Relaxed structures from a DFT study of these cases:
- a layer of atomic F on the Ru/Si-terminated CsCl-type RuSi(110) surface; 5.5 F atoms/nm²
- subsurface interstitial F under the Ru/Si-terminated CsCl-type RuSi(110) surface
- inward diffusion of F at the Ru/Si-terminated CsCl-type RuSi(110) surface
- outward diffusion of F at the Ru/Si-terminated CsCl-type RuSi(110) surface
- the transition state for diffusion of F into the Ru/Si-terminated CsCl-type RuSi(110) surface

They can include metastable forms, forms that only their symmetry keeps from distorting, and reference structures, such as a clean host or a free molecule. Many lattices were held, and may come from another functional. Learned potentials proposed many of the starting structures, and made any amorphous part.

A slab (4 F, 36 Ru and 36 Si atoms), relaxed in rev-vdW-DF2 with the first 24 atoms held:
76
Lattice="8.7915 0 0 -2.9305 8.2887 0 0 0 23.9" pbc="T T F"
Ru 4.396 0 5.5
Si 1.954 0.691 5.5
Ru -0.488 1.381 5.5
Si 5.861 2.072 5.5
Ru 3.419 2.763 5.5
Si 0.977 3.454 5.5
Ru -1.465 4.144 5.5
Si 4.884 4.835 5.5
Ru 2.442 5.526 5.5
Si 0 6.216 5.5
Ru -2.442 6.907 5.5
Si 3.907 7.598 5.5
Si 0 0 7.572
Ru 6.349 0.691 7.572
Si 3.907 1.381 7.572
Ru 1.465 2.072 7.572
Si -0.977 2.763 7.572
Ru 5.373 3.454 7.572
Si 2.93 4.144 7.572
Ru 0.488 4.835 7.572
Si -1.954 5.526 7.572
Ru 4.396 6.216 7.572
Si 1.954 6.907 7.572
Ru -0.489 7.598 7.572
Ru 4.406 0.003 9.617
Si 1.954 0.69 9.645
Ru 8.293 1.377 9.616
Ru 3.419 2.762 9.613
Ru -1.455 4.148 9.616
Si 4.884 4.835 9.645
Ru 2.432 5.522 9.616
Ru -2.442 6.907 9.614
Si 5.865 2.073 9.651
Si 0.974 3.452 9.651
Si 0.003 6.217 9.651
Si 3.904 7.596 9.651
Ru 6.349 0.69 11.698
Si 3.9 1.385 11.727
Ru 1.451 2.065 11.662
Ru 5.387 3.459 11.663
Si 2.939 4.138 11.728
Ru 0.489 4.835 11.698
Si 6.831 5.529 11.726
Ru 4.382 6.21 11.662
Ru -0.473 7.604 11.663
Si -2.922 8.282 11.728
Si -0.976 2.759 11.759
Si 1.954 6.904 11.759
Ru 3.42 2.759 13.647
Ru -2.44 6.903 13.646
Ru -0.477 1.398 13.714
Ru 7.318 4.118 13.712
Ru 2.454 5.543 13.714
Ru 1.457 8.263 13.713
Si 5.833 2.065 13.835
Si 1.004 3.457 13.835
Si -0.028 6.21 13.835
Si 3.935 7.602 13.836
Si 1.954 0.69 13.855
Si 4.885 4.834 13.854
Ru 6.349 0.691 15.763
Ru 1.526 2.096 15.775
Ru 5.311 3.43 15.774
Ru 0.49 4.834 15.762
Ru 4.459 6.242 15.775
Ru -0.55 7.573 15.774
Si -0.978 2.764 15.869
Si 1.953 6.909 15.867
Si -0.006 0.047 16.373
Si 3.91 1.341 16.372
Si 2.926 4.189 16.37
Si 6.844 5.479 16.372
F -0.028 0.173 18.013
F 3.934 1.207 18.012
F 2.905 4.322 18.01
F 6.863 5.35 18.012

A slab (4 F, 36 Ru and 36 Si atoms), relaxed in rev-vdW-DF2 with the first 24 atoms held:
76
Lattice="8.7915 0 0 -2.9305 8.2887 0 0 0 23.9" pbc="T T F"
Ru 4.396 0 5.5
Si 1.954 0.691 5.5
Ru -0.488 1.381 5.5
Si 5.861 2.072 5.5
Ru 3.419 2.763 5.5
Si 0.977 3.454 5.5
Ru -1.465 4.144 5.5
Si 4.884 4.835 5.5
Ru 2.442 5.526 5.5
Si 0 6.216 5.5
Ru -2.442 6.907 5.5
Si 3.907 7.598 5.5
Si 0 0 7.572
Ru 6.349 0.691 7.572
Si 3.907 1.381 7.572
Ru 1.465 2.072 7.572
Si -0.977 2.763 7.572
Ru 5.373 3.454 7.572
Si 2.93 4.144 7.572
Ru 0.488 4.835 7.572
Si -1.954 5.526 7.572
Ru 4.396 6.216 7.572
Si 1.954 6.907 7.572
Ru -0.489 7.598 7.572
Ru 4.403 0.002 9.612
Si 1.954 0.69 9.647
Ru -0.484 1.383 9.614
Si 5.864 2.073 9.649
Ru 3.415 2.761 9.617
Ru -1.463 4.146 9.616
Si 4.881 4.834 9.649
Ru 2.438 5.523 9.614
Si 0 6.217 9.647
Ru 6.342 6.904 9.612
Si 3.907 7.597 9.649
Si 0.976 3.454 9.654
Ru 6.363 0.693 11.672
Si 3.907 1.373 11.732
Ru 1.463 2.068 11.685
Ru 5.373 3.453 11.669
Ru 0.49 4.839 11.682
Si -1.953 5.532 11.731
Ru 4.38 6.213 11.672
Si 1.948 6.915 11.73
Ru -0.488 7.598 11.653
Si -2.925 8.28 11.73
Si 7.811 2.755 11.756
Si 2.935 4.149 11.756
Ru 8.297 1.384 13.716
Ru 3.423 2.783 13.698
Ru 7.325 4.12 13.696
Ru 2.447 5.518 13.714
Ru -2.437 6.908 13.657
Ru 1.46 8.284 13.659
Si 5.842 2.06 13.84
Si 0.977 3.453 13.818
Si 4.903 4.845 13.839
Si 3.907 7.598 13.844
Si 1.961 0.684 13.852
Si -0.009 6.223 13.852
Ru 6.295 0.668 15.769
Ru 1.474 2.077 15.76
Ru 5.375 3.455 15.774
Ru 0.478 4.832 15.76
Ru 4.447 6.238 15.769
Ru -0.492 7.598 15.785
Si 7.816 2.743 15.88
Si 2.929 4.165 15.879
Si 1.95 6.898 16.347
Si -0.002 0.012 16.353
Si 3.911 1.367 16.376
Si 6.831 5.54 16.38
F 8.725 0.139 17.993
F 3.862 1.464 18.018
F -1.906 5.447 18.021
F 2.017 6.773 17.987

A slab (4 F, 36 Ru and 36 Si atoms), relaxed in rev-vdW-DF2 with the first 24 atoms held:
76
Lattice="8.7915 0 0 -2.9305 8.2887 0 0 0 23.9" pbc="T T F"
Ru 4.396 0 5.5
Si 1.954 0.691 5.5
Ru -0.488 1.381 5.5
Si 5.861 2.072 5.5
Ru 3.419 2.763 5.5
Si 0.977 3.454 5.5
Ru -1.465 4.144 5.5
Si 4.884 4.835 5.5
Ru 2.442 5.526 5.5
Si 0 6.216 5.5
Ru -2.442 6.907 5.5
Si 3.907 7.598 5.5
Si 0 0 7.572
Ru 6.349 0.691 7.572
Si 3.907 1.381 7.572
Ru 1.465 2.072 7.572
Si -0.977 2.763 7.572
Ru 5.373 3.454 7.572
Si 2.93 4.144 7.572
Ru 0.488 4.835 7.572
Si -1.954 5.526 7.572
Ru 4.396 6.216 7.572
Si 1.954 6.907 7.572
Ru -0.489 7.598 7.572
Ru 4.406 0.003 9.617
Si 1.954 0.69 9.645
Ru 8.293 1.378 9.616
Ru 3.419 2.762 9.612
Ru -1.455 4.148 9.616
Si 4.884 4.835 9.645
Ru 2.432 5.522 9.616
Ru -2.442 6.907 9.614
Si 5.865 2.073 9.651
Si 0.974 3.452 9.651
Si 0.003 6.217 9.651
Si 3.904 7.596 9.651
Ru 6.35 0.69 11.698
Si 3.9 1.385 11.726
Ru 1.452 2.065 11.662
Ru 5.388 3.459 11.662
Si 2.94 4.139 11.727
Ru 0.49 4.835 11.698
Si 6.831 5.529 11.726
Ru 4.382 6.21 11.662
Ru -0.474 7.604 11.662
Si -2.922 8.282 11.728
Si -0.975 2.759 11.76
Si 1.954 6.905 11.759
Ru 3.42 2.761 13.647
Ru -2.44 6.902 13.646
Ru -0.476 1.398 13.715
Ru 7.319 4.118 13.713
Ru 2.454 5.545 13.714
Ru 1.455 8.263 13.713
Si 5.833 2.066 13.835
Si 1.005 3.458 13.835
Si -0.028 6.211 13.836
Si 3.935 7.603 13.836
Si 1.953 0.691 13.855
Si 4.884 4.836 13.855
Ru 6.348 0.692 15.763
Ru 1.528 2.098 15.776
Ru 5.312 3.432 15.773
Ru 0.491 4.836 15.763
Ru 4.458 6.244 15.775
Ru -0.552 7.574 15.775
Si -0.976 2.763 15.869
Si 1.951 6.912 15.867
Si -0.007 0.049 16.38
Si 3.911 1.341 16.372
Si 2.926 4.191 16.369
Si 6.841 5.482 16.371
F -0.029 0.172 18.02
F 3.932 1.208 18.012
F 2.908 4.325 18.009
F 6.866 5.347 18.011

A slab (4 F, 36 Ru and 36 Si atoms), relaxed in rev-vdW-DF2 with the first 24 atoms held:
76
Lattice="8.7915 0 0 -2.9305 8.2887 0 0 0 23.9" pbc="T T F"
Ru 4.396 0 5.5
Si 1.954 0.691 5.5
Ru -0.488 1.381 5.5
Si 5.861 2.072 5.5
Ru 3.419 2.763 5.5
Si 0.977 3.454 5.5
Ru -1.465 4.144 5.5
Si 4.884 4.835 5.5
Ru 2.442 5.526 5.5
Si 0 6.216 5.5
Ru -2.442 6.907 5.5
Si 3.907 7.598 5.5
Si 0 0 7.572
Ru 6.349 0.691 7.572
Si 3.907 1.381 7.572
Ru 1.465 2.072 7.572
Si -0.977 2.763 7.572
Ru 5.373 3.454 7.572
Si 2.93 4.144 7.572
Ru 0.488 4.835 7.572
Si -1.954 5.526 7.572
Ru 4.396 6.216 7.572
Si 1.954 6.907 7.572
Ru -0.489 7.598 7.572
Ru 4.419 0.003 9.638
Si 1.947 0.692 9.636
Ru 8.285 1.376 9.611
Ru 3.428 2.763 9.628
Si 0.967 3.444 9.644
Ru -1.449 4.15 9.621
Si 4.895 4.835 9.645
Ru 2.414 5.512 9.643
Si -0.006 6.213 9.643
Ru -2.44 6.907 9.611
Si 3.912 7.599 9.648
Si 5.871 2.078 9.651
Si 0.008 0.009 11.706
Ru 6.386 0.709 11.735
Si 3.904 1.364 11.705
Ru 1.42 2.055 11.657
Ru 5.42 3.468 11.68
Si 2.939 4.153 11.7
Si 6.827 5.508 11.742
Ru 4.399 6.218 11.663
Si 1.962 6.913 11.744
Ru -0.483 7.589 11.662
Si 7.808 2.772 11.768
Ru 0.438 4.812 11.752
Ru 3.412 2.755 13.567
Ru 2.464 5.551 13.668
Ru -2.458 6.953 13.668
Ru 1.463 8.257 13.684
Si 1.996 0.695 13.817
Ru -0.446 1.45 13.82
Si 1.07 3.476 13.819
Si -0.01 6.226 13.788
Si 3.901 7.605 13.819
Si 5.809 2.06 13.875
Ru 7.217 4.141 13.925
Si 4.833 4.822 13.858
Ru 0.58 4.903 15.729
Ru -0.518 7.555 15.747
Ru 6.261 0.664 15.754
Ru 1.703 2.108 15.762
Ru 4.947 3.331 15.756
Ru 4.427 6.248 15.751
Si -0.612 2.807 15.88
Si -2.879 8.275 15.859
Si 1.967 6.971 15.965
Si 6.811 5.484 16.062
Si 2.855 4.312 16.521
Si 3.929 1.14 16.574
F 7.383 2.385 17.288
F 6.727 5.089 17.667
F 3.996 1.146 18.211
F 2.826 4.433 18.156

A slab (4 F, 36 Ru and 36 Si atoms), relaxed in rev-vdW-DF2 with the first 24 atoms held:
76
Lattice="8.7915 0 0 -2.9305 8.2887 0 0 0 23.9" pbc="T T F"
Ru 4.396 0 5.5
Si 1.954 0.691 5.5
Ru -0.488 1.381 5.5
Si 5.861 2.072 5.5
Ru 3.419 2.763 5.5
Si 0.977 3.454 5.5
Ru -1.465 4.144 5.5
Si 4.884 4.835 5.5
Ru 2.442 5.526 5.5
Si 0 6.216 5.5
Ru -2.442 6.907 5.5
Si 3.907 7.598 5.5
Si 0 0 7.572
Ru 6.349 0.691 7.572
Si 3.907 1.381 7.572
Ru 1.465 2.072 7.572
Si -0.977 2.763 7.572
Ru 5.373 3.454 7.572
Si 2.93 4.144 7.572
Ru 0.488 4.835 7.572
Si -1.954 5.526 7.572
Ru 4.396 6.216 7.572
Si 1.954 6.907 7.572
Ru -0.489 7.598 7.572
Ru 4.408 0.017 9.613
Ru 8.295 1.376 9.603
Ru 3.414 2.773 9.616
Ru -1.456 4.15 9.601
Si 4.886 4.839 9.647
Ru 2.44 5.535 9.618
Ru 6.324 6.906 9.617
Si 1.944 0.696 9.664
Si 5.868 2.077 9.657
Si 0.963 3.449 9.667
Si -0.006 6.221 9.664
Si 3.911 7.612 9.661
Ru 1.414 2.127 11.637
Ru 5.399 3.473 11.649
Ru -0.477 7.56 11.612
Ru 6.38 0.701 11.676
Si 3.934 1.399 11.723
Si 2.93 4.152 11.707
Ru 0.476 4.839 11.684
Si -1.935 5.517 11.713
Ru 4.384 6.22 11.698
Si 1.946 6.889 11.734
Si 0.039 0.027 11.82
Si 7.818 2.74 11.777
F 2.335 0.9 13.694
Ru 3.456 2.893 13.662
Ru 7.331 4.094 13.736
Ru 2.383 5.531 13.719
Ru 6.331 6.774 13.74
Ru 1.561 8.238 13.696
Si 3.854 7.611 13.814
Ru 8.168 1.341 13.886
Si 5.786 2.165 13.925
Si 4.788 4.856 13.874
Si -0.025 6.29 13.87
Si 0.983 3.43 13.954
Si 1.418 0.268 14.935
Ru 0.418 4.923 15.799
Ru 4.375 6.405 15.801
Si 2.048 6.807 15.847
Ru 5.936 0.829 15.893
Ru 5.266 3.651 15.885
Si 7.594 2.908 15.99
Ru 1.197 2.239 16.123
Si 6.803 5.616 16.084
Ru 0.099 7.908 16.384
Si 8.18 0.448 16.45
Si 2.889 4.359 16.666
Si 3.828 1.829 16.88
F -1.58 6.518 17.497
F 2.802 4.654 18.281
F 3.949 1.962 18.511

A slab (4 F, 36 Ru and 36 Si atoms), relaxed in rev-vdW-DF2 with the first 24 atoms held:
76
Lattice="8.7915 0 0 -2.9305 8.2887 0 0 0 23.9" pbc="T T F"
Ru 4.396 0 5.5
Si 1.954 0.691 5.5
Ru -0.488 1.381 5.5
Si 5.861 2.072 5.5
Ru 3.419 2.763 5.5
Si 0.977 3.454 5.5
Ru -1.465 4.144 5.5
Si 4.884 4.835 5.5
Ru 2.442 5.526 5.5
Si 0 6.216 5.5
Ru -2.442 6.907 5.5
Si 3.907 7.598 5.5
Si 0 0 7.572
Ru 6.349 0.691 7.572
Si 3.907 1.381 7.572
Ru 1.465 2.072 7.572
Si -0.977 2.763 7.572
Ru 5.373 3.454 7.572
Si 2.93 4.144 7.572
Ru 0.488 4.835 7.572
Si -1.954 5.526 7.572
Ru 4.396 6.216 7.572
Si 1.954 6.907 7.572
Ru -0.489 7.598 7.572
Ru 4.4 0.006 9.611
Ru 8.268 1.374 9.611
Ru 3.424 2.77 9.595
Ru -1.456 4.144 9.594
Ru 2.445 5.535 9.61
Ru -2.442 6.91 9.605
Si 1.946 0.691 9.66
Si 5.868 2.08 9.657
Si 0.972 3.458 9.669
Si 4.891 4.833 9.658
Si -0.005 6.217 9.67
Si 3.903 7.599 9.666
Ru 1.466 2.022 11.6
Ru 5.408 3.452 11.632
Ru 0.459 4.902 11.632
Ru 6.328 0.69 11.707
Si 3.909 1.364 11.716
Si 2.986 4.134 11.699
Ru 4.409 6.219 11.662
Ru -0.487 7.604 11.67
Si -2.895 8.263 11.727
Si -0.943 2.806 11.799
Si 6.836 5.512 11.758
Si 1.938 6.941 11.765
Ru 3.508 2.708 13.643
F 1.405 3.69 13.646
Ru 8.263 1.269 13.703
Ru 2.485 5.673 13.72
Ru 6.341 6.921 13.73
Ru 7.171 4.108 13.795
Ru 1.403 8.261 13.761
Si 5.773 2.057 13.911
Si 3.865 7.603 13.872
Si 1.963 0.769 13.961
Si 4.832 4.888 13.977
Si -0.058 6.162 13.971
Si 0.341 3.108 14.781
Ru 6.363 0.779 15.834
Ru 4.975 3.426 15.92
Ru 4.347 6.281 15.873
Ru -0.558 7.584 15.878
Si 0.006 0.018 15.962
Si 1.918 6.93 15.951
Ru 1.927 2.097 16.085
Ru 0.157 4.893 16.131
Si 7.215 3.1 16.45
Si 4.072 1.11 16.673
Si 2.799 4.367 16.715
Si 6.61 5.661 16.714
F 4.119 0.981 18.308
F 2.71 4.568 18.338
F 6.56 5.77 18.349

A slab (4 F, 36 Ru and 36 Si atoms), relaxed in rev-vdW-DF2 with the first 24 atoms held:
76
Lattice="8.7915 0 0 -2.9305 8.2887 0 0 0 23.9" pbc="T T F"
Ru 4.396 0 5.5
Si 1.954 0.691 5.5
Ru -0.488 1.381 5.5
Si 5.861 2.072 5.5
Ru 3.419 2.763 5.5
Si 0.977 3.454 5.5
Ru -1.465 4.144 5.5
Si 4.884 4.835 5.5
Ru 2.442 5.526 5.5
Si 0 6.216 5.5
Ru -2.442 6.907 5.5
Si 3.907 7.598 5.5
Si 0 0 7.572
Ru 6.349 0.691 7.572
Si 3.907 1.381 7.572
Ru 1.465 2.072 7.572
Si -0.977 2.763 7.572
Ru 5.373 3.454 7.572
Si 2.93 4.144 7.572
Ru 0.488 4.835 7.572
Si -1.954 5.526 7.572
Ru 4.396 6.216 7.572
Si 1.954 6.907 7.572
Ru -0.489 7.598 7.572
Ru 4.435 0.008 9.627
Ru 8.294 1.373 9.603
Ru 3.411 2.755 9.608
Ru -1.459 4.139 9.608
Ru 2.436 5.525 9.597
Ru 6.347 6.899 9.594
Si 1.956 0.688 9.663
Si 5.865 2.073 9.662
Si 0.984 3.453 9.673
Si 4.878 4.834 9.657
Si 0.007 6.211 9.671
Si 3.904 7.591 9.66
Ru 5.369 3.451 11.643
Ru 0.524 4.769 11.64
Ru 4.367 6.227 11.633
Ru -0.5 7.641 11.612
Si 0.006 0.017 11.723
Ru 6.399 0.706 11.721
Si 3.88 1.393 11.723
Ru 1.437 2.056 11.671
Si 7.819 2.746 11.736
Si 6.787 5.515 11.688
Si 2.943 4.147 11.759
Si 1.916 6.87 11.816
Ru 4.455 0.084 13.7
Ru 3.431 2.748 13.676
Ru 7.27 3.949 13.731
F -0.471 5.951 13.667
Ru 6.243 6.959 13.666
Ru -0.389 1.394 13.826
Ru 2.611 5.539 13.786
Si 5.884 2.03 13.925
Si 3.968 7.587 13.865
Si 2.011 0.599 13.974
Si 1.059 3.487 13.983
Si 4.945 4.709 14.013
Si 0.668 6.495 14.731
Ru 6.365 0.531 15.846
Si -0.006 0.092 15.92
Ru 1.639 2.072 15.884
Ru 5.41 3.295 15.928
Ru 4.766 6.143 15.918
Si -0.894 2.735 15.962
Ru 0.805 4.736 16.13
Ru -0.714 7.575 16.149
Si 2.524 6.553 16.479
Si 3.957 1.224 16.595
Si -1.761 5.22 16.73
Si 3.155 3.992 16.756
F 4.018 1.035 18.229
F 3.184 3.98 18.396
F -1.781 5.067 18.361

A slab (4 F, 36 Ru and 36 Si atoms), relaxed in rev-vdW-DF2 with the first 24 atoms held:
76
Lattice="8.7915 0 0 -2.9305 8.2887 0 0 0 23.9" pbc="T T F"
Ru 4.396 0 5.5
Si 1.954 0.691 5.5
Ru -0.488 1.381 5.5
Si 5.861 2.072 5.5
Ru 3.419 2.763 5.5
Si 0.977 3.454 5.5
Ru -1.465 4.144 5.5
Si 4.884 4.835 5.5
Ru 2.442 5.526 5.5
Si 0 6.216 5.5
Ru -2.442 6.907 5.5
Si 3.907 7.598 5.5
Si 0 0 7.572
Ru 6.349 0.691 7.572
Si 3.907 1.381 7.572
Ru 1.465 2.072 7.572
Si -0.977 2.763 7.572
Ru 5.373 3.454 7.572
Si 2.93 4.144 7.572
Ru 0.488 4.835 7.572
Si -1.954 5.526 7.572
Ru 4.396 6.216 7.572
Si 1.954 6.907 7.572
Ru -0.489 7.598 7.572
Ru 4.402 0.001 9.603
Si 1.952 0.694 9.637
Ru -0.488 1.386 9.621
Ru 3.408 2.765 9.625
Si 0.979 3.465 9.649
Ru -1.455 4.153 9.624
Ru 2.439 5.522 9.613
Ru 6.345 6.902 9.614
Si 5.857 2.082 9.659
Si 4.883 4.822 9.655
Si 0.002 6.219 9.659
Si 3.908 7.578 9.665
Ru -0.496 7.629 11.641
Si 0.002 0.014 11.695
Ru 6.343 0.668 11.668
Si 3.911 1.381 11.699
Ru 1.448 2.1 11.694
Si -0.977 2.769 11.745
Ru 5.399 3.409 11.665
Ru 0.509 4.86 11.677
Si 6.781 5.474 11.744
Ru 4.384 6.209 11.657
Si 1.949 6.891 11.737
Si 2.991 4.152 11.82
Ru -2.392 6.991 13.631
Ru 8.246 1.357 13.71
Ru 3.405 2.684 13.715
Ru -1.365 4.095 13.725
Si 3.918 7.525 13.72
Ru 1.453 8.236 13.685
Si 1.943 0.713 13.79
Ru 2.38 5.523 13.788
Si 5.829 2.054 13.88
Si 0.979 3.394 13.869
Si -0.02 6.181 13.868
F 5.668 5.303 14.941
Si 4.11 4.513 15.091
Ru 6.491 0.384 15.756
Ru 1.364 2.005 15.823
Si 1.713 7.079 15.844
Ru -0.588 7.59 15.788
Si 7.741 2.717 15.86
Ru 0.466 4.781 15.9
Si 5.866 8.262 15.868
Ru 5.178 2.708 16.081
Si 3.492 1.189 16.802
Ru 3.255 5.719 16.757
Si -1.159 5.797 17.113
Si 2.176 3.746 17.304
F 6.304 5.397 17.967
F 3.726 1.003 18.416
F 1.965 3.426 18.888

A slab (4 F, 36 Ru and 36 Si atoms), relaxed in rev-vdW-DF2 with the first 24 atoms held:
76
Lattice="8.7915 0 0 -2.9305 8.2887 0 0 0 23.9" pbc="T T F"
Ru 4.396 0 5.5
Si 1.954 0.691 5.5
Ru -0.488 1.381 5.5
Si 5.861 2.072 5.5
Ru 3.419 2.763 5.5
Si 0.977 3.454 5.5
Ru -1.465 4.144 5.5
Si 4.884 4.835 5.5
Ru 2.442 5.526 5.5
Si 0 6.216 5.5
Ru -2.442 6.907 5.5
Si 3.907 7.598 5.5
Si 0 0 7.572
Ru 6.349 0.691 7.572
Si 3.907 1.381 7.572
Ru 1.465 2.072 7.572
Si -0.977 2.763 7.572
Ru 5.373 3.454 7.572
Si 2.93 4.144 7.572
Ru 0.488 4.835 7.572
Si -1.954 5.526 7.572
Ru 4.396 6.216 7.572
Si 1.954 6.907 7.572
Ru -0.489 7.598 7.572
Si 1.945 0.685 9.635
Ru 8.277 1.369 9.611
Si 5.861 2.086 9.645
Si 0.978 3.469 9.643
Ru -1.443 4.156 9.633
Si 4.878 4.84 9.646
Ru 2.448 5.541 9.61
Ru 6.33 6.897 9.646
Ru 1.48 8.282 9.619
Ru 3.405 2.763 9.653
Si 0.01 6.219 9.666
Si 3.907 7.597 9.661
Si 3.973 1.309 11.623
Ru 1.391 2.017 11.608
Si -0.004 0.027 11.741
Ru 6.366 0.698 11.722
Si -0.967 2.804 11.728
Ru 5.403 3.461 11.671
Si 2.937 4.281 11.663
Ru 0.564 4.835 11.732
Si 6.81 5.595 11.739
Ru -0.484 7.599 11.682
Ru 4.349 6.205 11.769
Si 1.943 6.914 11.826
F 2.959 2.965 12.965
Ru -1.5 4.261 13.639
Ru 4.345 0.059 13.725
Ru -0.48 1.49 13.737
Ru -2.477 7.027 13.704
Si 5.961 2.188 13.766
Si 1.918 0.713 13.881
Si -0.051 6.339 13.902
Si 3.891 7.731 13.888
Si 0.792 3.641 13.984
Ru 2.422 5.549 13.988
Si 4.928 5.027 14.081
Ru 3.961 2.833 14.94
Ru 6.161 0.943 15.75
Ru 1.404 2.143 15.791
Ru 0.226 4.998 15.881
Ru 4.407 6.524 15.882
Ru -0.542 7.764 15.853
Si 8.7 0.178 16.023
Ru 5.995 3.954 15.994
Si 1.856 7.109 15.971
Si -0.856 2.705 16.093
Si 2.533 4.311 16.275
Si 3.822 1.255 16.716
Si -1.986 6.052 16.847
F 3.008 4.679 17.805
F 3.926 1.533 18.313
F -2.075 6.206 18.472

A slab (4 F, 36 Ru and 36 Si atoms), relaxed in rev-vdW-DF2 with the first 24 atoms held:
76
Lattice="8.7915 0 0 -2.9305 8.2887 0 0 0 23.9" pbc="T T F"
Ru 4.396 0 5.5
Si 1.954 0.691 5.5
Ru -0.488 1.381 5.5
Si 5.861 2.072 5.5
Ru 3.419 2.763 5.5
Si 0.977 3.454 5.5
Ru -1.465 4.144 5.5
Si 4.884 4.835 5.5
Ru 2.442 5.526 5.5
Si 0 6.216 5.5
Ru -2.442 6.907 5.5
Si 3.907 7.598 5.5
Si 0 0 7.572
Ru 6.349 0.691 7.572
Si 3.907 1.381 7.572
Ru 1.465 2.072 7.572
Si -0.977 2.763 7.572
Ru 5.373 3.454 7.572
Si 2.93 4.144 7.572
Ru 0.488 4.835 7.572
Si -1.954 5.526 7.572
Ru 4.396 6.216 7.572
Si 1.954 6.907 7.572
Ru -0.489 7.598 7.572
Ru -0.493 1.395 9.608
Ru 3.425 2.77 9.619
Si 0.983 3.468 9.646
Ru 7.3 4.147 9.634
Ru 2.45 5.528 9.612
Ru -2.436 6.918 9.642
Ru 1.461 8.284 9.62
Si 1.949 0.701 9.655
Si 5.863 2.078 9.652
Si 4.871 4.831 9.651
Si 0.005 6.224 9.658
Si 3.912 7.596 9.66
Si 3.927 1.365 11.638
Ru 6.363 0.695 11.677
Ru 1.465 2.111 11.665
Si -0.965 2.774 11.733
Ru 0.489 4.862 11.652
Si -1.943 5.535 11.724
Ru 4.386 6.189 11.691
Si 1.97 6.874 11.713
Ru -0.481 7.643 11.739
Si 5.86 8.265 11.743
Ru 5.316 3.427 11.767
Si 2.927 4.115 11.79
Ru -0.454 1.393 13.687
Ru -1.424 4.154 13.667
Ru 2.414 5.485 13.738
Ru 6.311 6.9 13.703
Ru 1.556 8.171 13.69
Si -0.043 6.239 13.84
Si 3.933 7.606 13.812
Si 1.86 0.686 13.913
F 3.332 1.861 13.914
Si 5.973 2.143 13.864
Si 4.874 4.799 13.921
Si 0.942 3.481 13.951
Ru 3.058 3.525 15.558
Ru 6.337 0.718 15.747
Ru 5.576 3.547 15.848
Ru 0.439 4.95 15.831
Ru 4.299 6.223 15.787
Ru -0.476 7.641 15.785
Ru 1.17 1.921 15.929
Si -0.963 2.868 15.936
Si 1.926 7.048 15.958
Si 5.815 8.054 16.013
Si 3.951 1.391 16.551
Si -1.966 5.608 16.58
Si 2.533 5.008 17.159
F 4.019 1.281 18.182
F -1.993 5.645 18.22
F 2.604 4.988 18.769

A slab (4 F, 36 Ru and 36 Si atoms), relaxed in rev-vdW-DF2 with the first 24 atoms held:
76
Lattice="8.7915 0 0 -2.9305 8.2887 0 0 0 23.9" pbc="T T F"
Ru 4.396 0 5.5
Si 1.954 0.691 5.5
Ru -0.488 1.381 5.5
Si 5.861 2.072 5.5
Ru 3.419 2.763 5.5
Si 0.977 3.454 5.5
Ru -1.465 4.144 5.5
Si 4.884 4.835 5.5
Ru 2.442 5.526 5.5
Si 0 6.216 5.5
Ru -2.442 6.907 5.5
Si 3.907 7.598 5.5
Si 0 0 7.572
Ru 6.349 0.691 7.572
Si 3.907 1.381 7.572
Ru 1.465 2.072 7.572
Si -0.977 2.763 7.572
Ru 5.373 3.454 7.572
Si 2.93 4.144 7.572
Ru 0.488 4.835 7.572
Si -1.954 5.526 7.572
Ru 4.396 6.216 7.572
Si 1.954 6.907 7.572
Ru -0.489 7.598 7.572
Ru 8.29 1.395 9.629
Ru 3.408 2.745 9.608
Ru -1.452 4.163 9.61
Si 4.893 4.832 9.639
Ru 2.411 5.498 9.643
Ru -2.425 6.941 9.596
Ru 1.476 8.274 9.641
Si 1.949 0.7 9.672
Si 5.874 2.069 9.654
Si 0.971 3.444 9.666
Si 0.002 6.203 9.668
Si 3.917 7.6 9.674
Ru 5.386 3.412 11.587
Si -1.972 5.62 11.601
Ru 4.411 6.241 11.617
Ru 6.373 0.702 11.726
Si 3.946 1.321 11.704
Ru 1.443 2.095 11.698
Si 3.01 4.083 11.747
Si 1.986 6.871 11.739
Ru -0.495 7.609 11.714
Si -0.008 0.052 11.773
Si -0.971 2.753 11.764
Ru 0.391 4.823 11.769
F 6.087 4.586 13.625
Ru 2.498 5.398 13.644
Ru 3.467 2.554 13.662
Ru 1.524 8.125 13.725
Ru -0.527 1.558 13.824
Ru 6.283 7.065 13.751
Si 2.025 0.535 13.915
Si 0.116 6.093 13.864
Si 3.919 7.435 13.863
Si 5.832 1.862 14.035
Si 1.142 3.321 14.034
Si 4.557 4.437 14.447
Ru -1.079 4.281 15.114
Ru -0.506 7.277 15.8
Ru 6.451 0.486 15.867
Ru 1.653 1.78 15.899
Ru 1.22 4.739 15.976
Ru 4.273 6.054 15.98
Ru 5.276 3.032 16.116
Si 1.948 6.973 16.083
Si 5.902 8.031 16.076
Si -0.713 2.275 16.25
Si 6.517 5.5 16.713
Si 3.934 0.957 16.782
Si 3.121 3.679 16.939
F 6.787 5.414 18.315
F 3.993 0.801 18.411
F 3.122 3.687 18.57
